At the DFT (PBEsol) level, Fe8Co (space group I4/mmm) shows a magnetic moment of 2.2 μB/atom.

At the PBEsol+SOC level, BaNi3Si (space group P4/nmm) shows a calculated band gap of 0.0 eV.

According to hybrid DFT (HSE06), MgVO3 (space group Cmcm) (+0.8% biaxial strain in the (100) plane) has a hole mass (harmonic mean over directions) of 5.224 m_e, a largest spin moment on one atom of 1.026 μB, an energy relative to the unstrained cell of 1.429 meV/atom and a mean in-plane stress, positive in tension of 2.232 GPa.

At the DFT (r2SCAN) level, ordered Ge0.125Si0.875 (space group R-3m) (biaxial ε∥ = +1.6%, (0001) plane) shows a calculated band gap of 0.0 eV.

According to DFT (LDA), Ca2VO4 (space group Pbam) (FM state) has a largest spin moment on one atom of 0.758 μB.

According to DFT (r2SCAN), Au4Zn2Al (space group I4/mmm) ((001) plane strained biaxially by +2.4%, remaining dimensions unchanged) (remark: doubtful) has an energy relative to the unstrained cell of 14.63 meV/atom.

At the hybrid DFT (HSE06) level, CaN6 (space group Fddd) (biaxial ε∥ = -3.6%, (100) plane) shows a calculated band gap of 4.6 eV.

At the DFT (r2SCAN) level, SrLaZn2Si2 (space group P-3m1) (biaxial ε∥ = +2.25%, (0001) plane) shows a volume of 24 Å³/atom.

At the PBEsol+DMFT level, TaMoSSe3 (space group P3m1) shows a calculated band gap of 0.0 eV.

At the PET-MAD-S 1.6 (machine-learned potential) level, Au2CdSiSeTe3 (space group P1) shows a volume of 31 Å³/atom.

According to PET-MAD-S 1.6+D3(BJ) (machine-learned potential), C2H6N4Se2 (space group P21/c) (under 3 GPa pressure) has a lowest optical phonon at the zone centre (negative if imaginary) of 69.81 cm⁻¹.

At the EAM (force field) level, FePd4Ni4 (space group I4/mmm) shows a shear modulus (Hill average) of 47.55 GPa, a Young's modulus (Hill average) of 129.6 GPa, an elastic constant C11 of 233.6 GPa, an elastic constant C12 of 93.70 GPa, an elastic constant C13 of 143.1 GPa and an elastic constant C33 of 187.4 GPa.